DFT results

ZnFe3(P2O7)2 (P21/c) | r2SCAN+U | mean electron mass: 0.65 m_e
La3Cu3Ga8 (Immm) | DFT-r2SCAN | plasma frequency: 2.56 eV | rms Fermi velocity: 4.71 ×10⁵ m/s | resistivity times mean free path: 38.7 ×10⁻¹⁶ Ω m² | lowest plasma frequency: 2.20 eV | highest plasma frequency: 2.78 eV | resistivity times mean free path along best axis: 32.1 ×10⁻¹⁶ Ω m²
RbPdPu2S4 (Cmcm) | DFT-r2SCAN | plasma frequency: 1.04 eV | rms Fermi velocity: 1.35 ×10⁵ m/s | resistivity times mean free path: 74.8 ×10⁻¹⁶ Ω m² | lowest plasma frequency: 0.23 eV | highest plasma frequency: 1.67 eV | resistivity times mean free path along best axis: 31.2 ×10⁻¹⁶ Ω m²
orthorhombic CoPS (Pca21) | DFT-r2SCAN | mean electron mass: 2.40 m_e
tetragonal Ca2RhIr3Sb4 (P-4m2) | DFT-HSE06 | calculated band gap: 0.00 eV
hexagonal Hf2CBi (P63/mmc) | DFT-r2SCAN | resistivity times mean free path along worst axis: 33.0 ×10⁻¹⁶ Ω m²
monoclinic Ag2Ga2Te3Se (C2) | DFT-HSE06 | calculated band gap: 1.26 eV
monoclinic C9H18S2Te (P21) | r2SCAN + spin-orbit coupling | valence spin splitting: 15 meV | conduction spin splitting: 48 meV | conduction spin splitting coefficient α: 0.14 eV Å
trigonal CaLa2Te3 (P-3m1) | r2SCAN+rVV10 | volume: 33.2 Å³/atom
orthorhombic BaAu5In2 (Immm) | DFT-r2SCAN | mean Bader charge (Ba): 1.39 e | mean Bader charge (Au): -0.56 e | mean Bader charge (In): 0.70 e
rhombohedral La6CoIr2Pt (R3) | DFT-r2SCAN | colour CIELAB (L*): 75 | colour CIELAB (a*): -1 | colour CIELAB (b*): 1 | colour CIELAB (C*): 2
tetragonal ScTiRh (P4/nmm) | DFT-r2SCAN | site moments (Sc): 0.36 μB | site moments (Rh): 0.06 μB
MnCo3 (P4/mmm) | DFT-r2SCAN | unscreened plasma energy of free electrons: 5.82 eV | least unscreened plasma energy over polarisations: 5.73 eV | lowest plasmon: 15.69 eV | plasmonic quality −ε1/ε2 at 633 nm: 0.08 | sunlight absorbed by an opaque piece: 37 % | daylight through a 10 nm film: 20 %
Na4P4O8N4H4·2H2O (C2/c) | DFT-HSE06 | calculated band gap: 6.43 eV
monoclinic La3Zn4In7 (C2/m) | DFT-r2SCAN | width of hyperbolic range: 0.00 eV | mean interband ε2 from 800 to 2500 nm: 43
cubic Sr4MgNb3O12 (Im-3m) | DFT-r2SCAN | absorption of a small sphere in water (400 to 700 nm): 0.64 μm²/μm³ | absorption of a small sphere in water (700 to 1350 nm): 2.6 μm²/μm³